DFT results

Nb$_{2}$Mo$_{3}$ in I4/mmm, #139, (110) face, 6.7 Å thick film
functional: rev-vdW-DF2
density of states within about 0.2 eV of the Fermi energy: 1.123 states/eV per atom

Ni$_{3}$Fe in Pmmn, #59
functional: DFT (PBE)
density of states within about 0.2 eV of the Fermi energy: 0.891 states/eV per atom
degree of spin polarisation around E$_{F}$: -62.78 %
largest single-site spin moment (m$_{max}$): 2.816 μ_B
expt.: Ni3Fe (phase not stated): ordered moment = 2.97 μB (for Fe, ordered alloy, order about 0.9 assumed, neutron diffraction)

AgAl$_{3}$ in C2/m, #12, (010) face, 4.4 Å thick film
functional: DFT (PBE)
density of states within about 0.2 eV of the Fermi energy: 0.353 states/eV per atom

VMoN$_{2}$ in P6$_{3}$/mmc, #194, (10$\bar{1}$0) face, 7.3 Å thick film
functional: DFT (PBE)
density of states within about 0.2 eV of the Fermi energy: 0.498 states/eV per atom

TiMoSi$_{2}$ in P2$_{1}$/m, #11, (010) face, 6.0 Å thick film
functional: DFT (PBE)
density of states within about 0.2 eV of the Fermi energy: 0.785 states/eV per atom

hcp aluminum, (0001) face, 11.7 Å thick film
functional: WC
remark: doubtful
density of states within about 0.2 eV of the Fermi energy: 0.419 states/eV per atom

TiVCo$_{2}$Si$_{2}$ in P2$_{1}$/m, #11, (010) face, 7.3 Å thick film
functional: DFT (PBE)
density of states within about 0.2 eV of the Fermi energy: 1.187 states/eV per atom

Ta2W2CN3 in Imm2, (100) surface, 7.3 Å film
functional: DFT (PBEsol)
density of states within about 0.2 eV of the Fermi energy: 0.458 states/eV per atom

NiCuZn2 in Pmmm, (110) surface, 10.4 Å film
functional: r2SCAN meta-GGA
density of states within about 0.2 eV of the Fermi energy: 0.414 states/eV per atom

CuNi3Sn2, (001) film, about 13 Å thick ({001} on the underlying tetragonal axes)
functional: PBEsol+SOC
density of states within about 0.2 eV of the Fermi energy: 0.750 states/eV per atom

Nb$_{4}$V$_{2}$C$_{3}$ in C2/m, #12, (110) face, 9.0 Å thick film
functional: DFT (PBE)
density of states within about 0.2 eV of the Fermi energy: 0.724 states/eV per atom

NbSiC$_{2}$ in P6$_{3}$mc, #186, (10$\bar{1}$0) face, 13.7 Å thick film
functional: DFT-LDA
density of states within about 0.2 eV of the Fermi energy: 0.399 states/eV per atom